Simulation summary

Ba2Sn3O8 [C2/m, monoclinic], (001) plane strained biaxially by +1.5%
functional: vdW-DF3-opt1
calculated min. direct gap: 2.586 eV

LiScPtSi [F-43m, cubic], (001) plane strained biaxially by +1%
functional: LDA (VWN)
calculated energy band gap: 1.18 eV

Ca2Nb2O7 [C2/m]
functional: PET-OMAD-S (machine-learned potential)
K0: 91 GPa

InSeS [P2_1/c, monoclinic]
functional: MS-B86bl
electron effective mass m*: 0.50 m_0